Calculated properties

Q: What does DFT (r2SCAN) give for V_Se[0] in Ce2N2Se (P-3m1, no. 164) (Se-rich)?
A: The formation energy before relaxation is 3.63 eV.

Task: estimate the r²SCAN+rVV10 result for V_La[0] in ordered La3PSe1.5S0.5 (C2/m, no. 12) (site 4i at 0.5 0 0.26, La-rich).
Answer: formation energy before relaxation 3.20 eV

Task: estimate the r²SCAN+rVV10 result for V_P[0] in ordered InAs0.25P0.75 (P-43m, no. 215) (P-rich).
Answer: formation energy before relaxation 3.19 eV

Q: What does DFT (r2SCAN) give for V_Zr[0] in Zr5GaSn3 (P6_3/mcm, no. 193) (site 4d at 1/3 2/3 0, Zr-rich)?
A: The formation energy before relaxation is 2.55 eV and the change in total magnetic moment is 0.0 μ_B.

Task: estimate the DFT (r2SCAN) result for a neutral Co vacancy in Nb7Co6 (R-3m) (Co-rich).
Answer: formation energy before relaxation 2.26 eV and change in total magnetic moment 0.5 μ_B

Q: What does DFT (r2SCAN) give for a neutral S vacancy in Pd3S (Cmcm) (S-rich)?
A: The formation energy before relaxation is 3.41 eV and the change in total magnetic moment is 0.0 μ_B.

Task: estimate the DFT (r2SCAN) result for v_V[0] in V8C7 (P4_332, no. 212) (site 24e at 0.11 0.13 0.88, V-rich).
Answer: formation energy before relaxation 4.76 eV and change in total magnetic moment 0.0 μ_B

Q: What does r²SCAN+rVV10 give for a neutral O vacancy in Cu2SO4 (Fddd) (O-rich)?
A: The formation energy before relaxation is 3.45 eV and the change in total magnetic moment is 0.0 μ_B.

Task: estimate the DFT (r2SCAN) result for V_Ag[0] in AgZnF3 (R-3, no. 148) (Ag-rich).
Answer: formation energy before relaxation 1.72 eV and change in total magnetic moment 1 μ_B

Task: estimate the DFT (r2SCAN) result for V_Ca[0] in Ca2Ag7 (Cmcm, no. 63) (Ca-rich).
Answer: formation energy before relaxation 2.33 eV and change in total magnetic moment 0.0 μ_B

Task: estimate the DFT (r2SCAN) result for V_F[0] in Ba2Zn2F9 (Pnma, no. 62) (site 4c at 0.19 0.25 0.73, F-rich).
Answer: formation energy before relaxation 1.46 eV and change in total magnetic moment -1 μ_B

Task: estimate the DFT (r2SCAN) result for V_Fe[0] in Sc2Fe3Si5 (P4/mnc, no. 128) (site 8h at 0.36 0.62 0, Fe-rich).
Answer: formation energy before relaxation 2.07 eV and change in total magnetic moment 0.6 μ_B

Q: What does DFT (r2SCAN) give for V_O[0] in Dy2O3 (dysprosium(III) oxide) (P-3m1, no. 164) (site 1a at 0 0 0, O-rich)?
A: The formation energy before relaxation is 6.87 eV and the ΔM_tot (excluding 4f moments) is 0.0 μ_B.

Q: What does DFT (r2SCAN) give for V_Gd[0] in GSO (gadolinium orthosilicate) (site 4e at 0.03 0.12 0.23, Gd-rich)?
A: The formation energy before relaxation is 15.26 eV and the change in total magnetic moment is 4 μ_B.

Q: What does DFT (r2SCAN) give for V_Ti[0] in Ti7NbN8 (Fm-3m, no. 225) (site 24d at 0 0.25 0.25, Ti-rich)?
A: The formation energy before relaxation is 3.55 eV and the change in total magnetic moment is 0.0 μ_B.

Q: What does DFT (r2SCAN) give for a neutral Ir vacancy in LaIrGe3 (I4mm) (Ir-rich)?
A: The formation energy before relaxation is 2.84 eV and the change in total magnetic moment is 0.0 μ_B.

Q: What does DFT (r2SCAN) give for V_Co[0] in Co3GaAl2 (P4/mmm, no. 123) (site 2g at 0 0 0.33, Co-rich)?
A: The formation energy before relaxation is 0.98 eV and the change in total magnetic moment is 0.9 μ_B.

Task: estimate the DFT (r2SCAN) result for a neutral O vacancy in palmierite-type Ba3Nb2O8 (R-3m) (site 6c at 0 0 0.32, O-rich).
Answer: formation energy before relaxation 6.10 eV and change in total magnetic moment 0.0 μ_B

Q: What does DFT (r2SCAN) give for V_Ni[0] in CrB-type nickel monoboride (Ni-rich)?
A: The formation energy before relaxation is 1.94 eV and the change in total magnetic moment is 0.0 μ_B.

Q: What does DFT (r2SCAN) give for V_Pd[0] in C11b Zr2Pd (Pd-rich)?
A: The formation energy before relaxation is 2.31 eV and the change in total magnetic moment is 0.0 μ_B.

Q: What does DFT (r2SCAN) give for V_La[0] in La2Rh3Si5 (Ibam, no. 72) (La-rich)?
A: The formation energy before relaxation is 5.08 eV and the change in total magnetic moment is 0.0 μ_B.

Task: estimate the DFT (r2SCAN) result for V_In[0] in Ir5ZnIn2B2 (P4/mbm, no. 127) (In-rich).
Answer: formation energy before relaxation 0.95 eV and change in total magnetic moment 0.0 μ_B

Q: What does DFT (r2SCAN) give for V_Al[0] in kyanite (Al2SiO5) (P-1, no. 2) (site 2i at 0.04 0.32 0.3, Al-rich)?
A: The formation energy before relaxation is 14.07 eV and the change in total magnetic moment is 3 μ_B.

Q: What does DFT (r2SCAN) give for V_Mg[0] in beta′-Mg9Si5 (site 6h at 0.35 0.07 0.25, Mg-rich)?
A: The formation energy before relaxation is 1.59 eV and the change in total magnetic moment is 0.0 μ_B.